| formula | space group | case | theory | distance between the Zr-C neighbours that the load stretches most (at 12.5% tensile strain) [Å] | distance between the Zr-C neighbours that the load stretches most (at 15% tensile strain) [Å] |
|---|---|---|---|---|---|
| ZrC (zirconium monocarbide) | Fm-3m, No. 225 | under [111] uniaxial tensile stress | r²SCAN | 2.430 | 2.448 |